Calculations on the In₄CdSb₄S(11-20) surface in R3m (4.5 Å slab) with DFT-r2SCAN yield a mean nearest-neighbor separation of 2.686 Å, a film thickness measured between the outermost atomic centers of 3.131 Å and a minimum atomic pair distance r_min of 2.455 Å. Calculations on the Sn₂Zn₂Sr(100) surface in P2₁/m (9.4 Å slab) with DFT-r2SCAN yield a mean nearest-neighbor separation of 2.843 Å, a film thickness measured between the outermost atomic centers of 7.386 Å and a minimum atomic pair distance r_min of 2.638 Å. With DFT-r2SCAN, we obtain for the C40 tantalum disilicide(11-20) surface (5.6 Å slab) a mean nearest-neighbor separation of 2.515 Å, a film thickness measured between the outermost atomic centers of 4.932 Å and a minimum atomic pair distance r_min of 2.496 Å. Calculations on the (100) surface of In2BSb3 in I-4m2 (4.2 Å film) with DFT-r2SCAN yield a mean nearest-neighbor separation of 2.526 Å, a film thickness measured between the outermost atomic centers of 4.646 Å and a minimum atomic pair distance r_min of 2.217 Å.